Computed values

* triclinic Ba$_{3}$LaWAs$_{5}$ (No. 2): DFT (r2SCAN) magnetization M 0.00 Bohr magnetons per atom
* orthorhombic Zn$_{3}$SiAs$_{4}$ (No. 53): r2SCAN+rVV10 magnetization M 0.00 Bohr magnetons per atom
* triclinic Sr$_{6}$C (No. 2): DFT (r2SCAN) (remark: the magnetic order is undecided) magnetization M 0.05 Bohr magnetons per atom
* hexagonal Re$_{4}$Os$_{5}$B (No. 187): DFT (LDA) magnetization M 0.00 Bohr magnetons per atom
* LiNbO3-type zinc metastannate: r2SCAN+rVV10 magnetization M 0.00 Bohr magnetons per atom
* tetragonal Ti$_{7}$Mn$_{8}$Sn$_{5}$ (No. 83): DFT (r2SCAN) magnetization M 0.98 Bohr magnetons per atom
* orthorhombic TiMo$_{2}$In (No. 36): DFT (r2SCAN) magnetization M 0.00 Bohr magnetons per atom
* Y2IrSe5 (C2): r2SCAN+rVV10 magnetization M 0.00 Bohr magnetons per atom
* orthorhombic LaGa$_{3}$O$_{6}$ (No. 60): DFT (r2SCAN) magnetization M 0.00 Bohr magnetons per atom
* TiAlScSrO6 (No. 14): DFT (r2SCAN) magnetization M 0.00 Bohr magnetons per atom
* tetragonal CoPd$_{3}$Se$_{4}$ (No. 84): DFT (r2SCAN) magnetization M 0.00 Bohr magnetons per atom
* P3N5 (P-3): r2SCAN+rVV10 magnetization M 0.00 Bohr magnetons per atom
* rhombohedral Sr$_{3}$PtC$_{2}$ (No. 166): DFT (r2SCAN) magnetization M 0.00 Bohr magnetons per atom
* tetragonal AgGaSn$_{2}$Bi$_{4}$ (No. 121): r2SCAN+rVV10 magnetization M 0.00 Bohr magnetons per atom
* triclinic strontium carbide (No. 2): DFT (r2SCAN) magnetization M 0.00 Bohr magnetons per atom
* tetragonal Zn$_{3}$Fe$_{2}$Al$_{4}$Te$_{12}$ (No. 121): r2SCAN+rVV10 magnetization M 0.00 Bohr magnetons per atom